Computed values

Cu2Al5 (I4/mmm, #139), -2.25% biaxial (100) strain at constant perpendicular cell length
functional: WC
near-Fermi-level density of states (DOS, window half-width ≈ 0.2 eV): 0.352 states/eV per atom

Fe3Zn (Fm-3m, #225)
functional: HSE06
near-Fermi-level density of states (DOS, window half-width ≈ 0.2 eV): 0.248 states/eV per atom
spin polarisation in the vicinity of the Fermi level: -8.77 %
largest local spin magnetic moment μ_spin: 2.981 μ_B

DyCu2Si2 (I4/mmm, #139), under uniaxial strain of +2% in the [001] direction
functional: MS-B86bl
remark: doubtful: the cells may be in different spin or electronic states, so their differences needn't come from the stated change
near-Fermi-level density of states (DOS, window half-width ≈ 0.2 eV): 1.304 states/eV per atom
spin polarisation in the vicinity of the Fermi level: -80.41 %
largest local spin magnetic moment μ_spin: 4.554 μ_B
measured: unstrained DyCu2Si2 (I4/mmm): ordered moment 8.3 μB (for Dy)

Ni2Co7 (Immm, #71), at the lattice parameters of Ni2Cu7
functional: optPBE-vdW
near-Fermi-level density of states (DOS, window half-width ≈ 0.2 eV): 1.177 states/eV per atom
spin polarisation in the vicinity of the Fermi level: -74.17 %
largest local spin magnetic moment μ_spin: 1.689 μ_B

Sn3TeS3Se2 (P3m1), on the lattice of Pt3TeS3Se2
functional: HSE06+D3(BJ)
near-Fermi-level density of states (DOS, window half-width ≈ 0.2 eV): 0.061 states/eV per atom

PdAg3 (P6_3/mmc, #194)
functional: SCAN
near-Fermi-level density of states (DOS, window half-width ≈ 0.2 eV): 0.279 states/eV per atom

DyRu2BP (Cmcm, #63), -1.5% (001) biaxial strain
functional: PBEsol
near-Fermi-level density of states (DOS, window half-width ≈ 0.2 eV): 1.671 states/eV per atom
spin polarisation in the vicinity of the Fermi level: -71.02 %
largest local spin magnetic moment μ_spin: 4.765 μ_B
strain energy E_s: 6.949 meV atom⁻¹
average in-plane normal stress (+ tensile, − compressive): -5.155 GPa

Lu2FeO4 (I4/mmm, #139)
functional: rMS-RPBEl
remark: doubtful: the cells may be in different spin or electronic states, so their differences needn't come from the stated change
near-Fermi-level density of states (DOS, window half-width ≈ 0.2 eV): 0.282 states/eV per atom
spin polarisation in the vicinity of the Fermi level: -68.28 %

Sc2SbSe (R-3m, #166), -3.6% (11-20) biaxial strain
functional: r2SCAN-L
near-Fermi-level density of states (DOS, window half-width ≈ 0.2 eV): 0.497 states/eV per atom
⟨v_F⟩: 4.759 10⁵ m/s

NbCoCu4 (F-43m, #216), -1.5% (001) biaxial strain
functional: HSE06
remark: doubtful: the average over energy may be far from the value at the Fermi level itself, and can even change the other way
near-Fermi-level density of states (DOS, window half-width ≈ 0.2 eV): 0.161 states/eV per atom

Y2Co5As2 (P4/mmm, #123)
functional: MS-PBEl
near-Fermi-level density of states (DOS, window half-width ≈ 0.2 eV): 0.468 states/eV per atom
spin polarisation in the vicinity of the Fermi level: 14.15 %
largest local spin magnetic moment μ_spin: 1.444 μ_B

V2Cr2Al5 (Immm), +1% biaxial strain in the (001) plane
functional: LDA
near-Fermi-level density of states (DOS, window half-width ≈ 0.2 eV): 0.764 states/eV per atom
spin polarisation in the vicinity of the Fermi level: -3.18 %
largest local spin magnetic moment μ_spin: 1.520 μ_B

Hf5Se4 (I4/m, #87)
functional: r²SCAN
near-Fermi-level density of states (DOS, window half-width ≈ 0.2 eV): 0.429 states/eV per atom
G_H: 50.75 GPa
E_Hill: 129.1 GPa
C11: 135.2 GPa
C12: 61.35 GPa
C13: 73.88 GPa

bcc Ta, +1% biaxial (111) strain at constant perpendicular cell length
functional: PBEsol
near-Fermi-level density of states (DOS, window half-width ≈ 0.2 eV): 1.364 states/eV per atom
⟨v_F⟩: 5.901 10⁵ m/s
strain energy E_s: 5.272 meV atom⁻¹
average in-plane normal stress (+ tensile, − compressive): 4.377 GPa

Ba2CuF6 (I4/mmm)
functional: TPSS
near-Fermi-level density of states (DOS, window half-width ≈ 0.2 eV): 0.094 states/eV per atom
spin polarisation in the vicinity of the Fermi level: -99.99 %
largest local spin magnetic moment μ_spin: 0.728 μ_B

tetragonal Mo2B, -0.5% (001) biaxial strain
functional: PBEsol
near-Fermi-level density of states (DOS, window half-width ≈ 0.2 eV): 0.683 states/eV per atom
strain energy E_s: 1.001 meV atom⁻¹
average in-plane normal stress (+ tensile, − compressive): -2.630 GPa

GeSc2HfO6 (P-6m2)
functional: vdW-DF3-opt1
near-Fermi-level density of states (DOS, window half-width ≈ 0.2 eV): 0.170 states/eV per atom

PbHg2SSe2 (P3m1, #156)
functional: r²SCAN
near-Fermi-level density of states (DOS, window half-width ≈ 0.2 eV): 0.148 states/eV per atom

Pt5SnSb (P4/mmm, #123)
functional: SCAN
near-Fermi-level density of states (DOS, window half-width ≈ 0.2 eV): 0.419 states/eV per atom

Mn2Co3Pt2Ni (I-4m2)
functional: HSE06
near-Fermi-level density of states (DOS, window half-width ≈ 0.2 eV): 0.349 states/eV per atom
spin polarisation in the vicinity of the Fermi level: -44.96 %
largest local spin magnetic moment μ_spin: 3.946 μ_B

FeRuPt4Ni4 (P4mm, #99), -0.75% (110) biaxial strain
functional: HSE06
near-Fermi-level density of states (DOS, window half-width ≈ 0.2 eV): 0.403 states/eV per atom
spin polarisation in the vicinity of the Fermi level: -8.04 %
largest local spin magnetic moment μ_spin: 3.413 μ_B

TiSiGe (Amm2, #38), -1.5% (010) biaxial strain
functional: PBEsol
near-Fermi-level density of states (DOS, window half-width ≈ 0.2 eV): 0.272 states/eV per atom
strain energy E_s: 5.336 meV atom⁻¹
average in-plane normal stress (+ tensile, − compressive): -3.915 GPa

LaZnAl2Ga (I4mm, #107), at the lattice parameters of LaZnAl2Si
functional: optB86b-vdW
remark: doubtful
near-Fermi-level density of states (DOS, window half-width ≈ 0.2 eV): 0.307 states/eV per atom

HfSTe (R-3m, #166), P = 8 GPa
functional: optB88-vdW
near-Fermi-level density of states (DOS, window half-width ≈ 0.2 eV): 0.268 states/eV per atom

Ni2GeSi (Pmc21)
functional: WC
near-Fermi-level density of states (DOS, window half-width ≈ 0.2 eV): 0.297 states/eV per atom

Cu8SnGe (P422, #89), under uniaxial strain of +0.5% in the [110] direction
functional: HSE06
near-Fermi-level density of states (DOS, window half-width ≈ 0.2 eV): 0.170 states/eV per atom
strain energy E_s: 0.110 meV atom⁻¹
axial stress under uniaxial loading (tensile positive): 0.555 GPa

ScPt2Pb (Cmcm, #63)
functional: WC
near-Fermi-level density of states (DOS, window half-width ≈ 0.2 eV): 0.480 states/eV per atom

Hf2PtNiSi4 (Pm, #6)
functional: AM05
near-Fermi-level density of states (DOS, window half-width ≈ 0.2 eV): 0.284 states/eV per atom

Pt2Se3 (Cmcm)
functional: vdW-DF-cx
near-Fermi-level density of states (DOS, window half-width ≈ 0.2 eV): 0.274 states/eV per atom

HfNbMoS6 (R3)
functional: rVV10
remark: not the ground state
near-Fermi-level density of states (DOS, window half-width ≈ 0.2 eV): 0.562 states/eV per atom
spin polarisation in the vicinity of the Fermi level: 5.43 %
largest local spin magnetic moment μ_spin: 1.056 μ_B

FePt6Zn (P4/mmm, #123)
functional: r²SCAN
near-Fermi-level density of states (DOS, window half-width ≈ 0.2 eV): 0.731 states/eV per atom
spin polarisation in the vicinity of the Fermi level: 12.75 %
largest local spin magnetic moment μ_spin: 3.511 μ_B

In3Au2Sb3P2 (C2/m)
functional: PBEsol+D3
near-Fermi-level density of states (DOS, window half-width ≈ 0.2 eV): 0.429 states/eV per atom